First-principles data

According to rev-vdW-DF2, Pt1 Te4 V1 (P2/m, no. 10) has a mean distance from the V site to its 6 nearest neighbours of 2.725 Å.
According to PBEsol, K1 O2 V1 (C2/m, no. 12) has a mean distance from the V site to its 6 nearest neighbours of 2.038 Å.
According to r2SCAN, lanthanum vanadite (C2/m, no. 12) has a mean distance from the V site to its 6 nearest neighbours of 1.993 Å.
At the r²SCAN+D3(BJ) level, S1 Se1 V1 (Cm, no. 8) shows a mean distance from the V site to its 6 nearest neighbours of 2.421 Å.
At the r2SCAN level, AgVO3 (C2/m) shows a mean distance from the V site to its 6 nearest neighbours of 2.040 Å.
According to r²SCAN+D3(BJ), S3 Se1 Te4 V4 (Cm, no. 8) has a mean distance from the V site to its 6 nearest neighbours of 2.556 Å.
At the r2SCAN level, gallium vanadate (C2/m, no. 12) shows a mean distance from the V site to its 6 nearest neighbours of 1.930 Å.
At the r²SCAN+D3(BJ) level, S6 V1 W2 (Cm, no. 8) shows a mean distance from the V site to its 6 nearest neighbours of 2.349 Å.
According to rev-vdW-DF2, Hf1 Se2 Te6 V2 Zr1 (Pm, no. 6) has a mean distance from the V site to its 6 nearest neighbours of 2.687 Å.
At the PBEsol level, Se8 Ti4 V1 (C2/m, no. 12) shows a mean distance from the V site to its 6 nearest neighbours of 2.498 Å.
According to r²SCAN+D3(BJ), S5 Se3 Sn2 Ti1 V1 (Pm, no. 6) has a mean distance from the V site to its 6 nearest neighbours of 2.459 Å.
According to rev-vdW-DF2, Hf1 Pt2 S8 V1 (P2/m, no. 10) has a mean distance from the V site to its 6 nearest neighbours of 2.403 Å.
At the r²SCAN+D3(BJ) level, V4SSe6Te (Cm) shows a mean distance from the V site to its 6 nearest neighbours of 2.500 Å.
According to rev-vdW-DF2, Hf1 S4 Se4 V2 Zr1 (C2/m, no. 12) has a mean distance from the V site to its 6 nearest neighbours of 2.428 Å.
At the r²SCAN+D3(BJ) level, Hf1 Se2 Te2 V1 (Cm, no. 8) shows a mean distance from the V site to its 6 nearest neighbours of 2.657 Å.